cubic PbSi3Te4 (space group Pm-3m) / r2SCAN+rVV10 / energy of formation: 0.18 eV/atom
tetragonal Pt8Al (space group I4/mmm), (301) face / r2SCAN / work function: 5.50 eV
monoclinic CdAsO2Cl (space group P21/m) / HSE06 / calculated band gap: 3.81 eV
monoclinic K3BP2 (space group C2/c), (11-1) face / r2SCAN+rVV10 / surface energy: 0.32 J/m2
rhombohedral Cu3TaSe3S (space group R3m) / r2SCAN / density: 5.98 g/cm³ / energy above competing phases: -1 meV/atom / cohesive energy: 4.40 eV/atom
monoclinic AgAsO2 (space group C2) / HSE06 / energy of formation: -0.84 eV/atom
triclinic HoY3Fe4Ge8O28 (space group P1) / PBEsol (remark: 4f moments left out) / largest atomic moment: 3.67 μB / magnetisation: 0.00 T / lead of parallel spins over the best other order: -53 meV per magnetic atom
tetragonal V4MoMn (space group P4/mmm) / r2SCAN / density: 7.33 g/cm³ / energy above competing phases: 29 meV/atom / cohesive energy: 4.67 eV/atom / states at Fermi level: 0.90 per eV per atom
hexagonal Pt3Sn2 (space group P63/mmc) / r2SCAN / mean surface energy of the equilibrium shape: 0.853 J/m² / share of the equilibrium shape on its main form of face: 39 % / flatness of the equilibrium shape: 1.3 / elongation of the equilibrium shape: 1 / sphericity of the equilibrium shape: 0.93 / formation energy of a 5 nm particle: -0.276 eV per atom
orthorhombic La3CuSn2 (space group Pnma), (201) face / r2SCAN+rVV10 / work function: 3.34 eV
CuAu (space group Imma), (001) surface, sites: 1 / RPA, on RPBE's structures / adsorption energy of CO in the RPA: -0.49 eV
cubic Sc2GeTe4 (space group Fd-3m) / HSE06 / calculated least direct gap: 0.96 eV / calculated band gap with spin-orbit coupling: 0.78 eV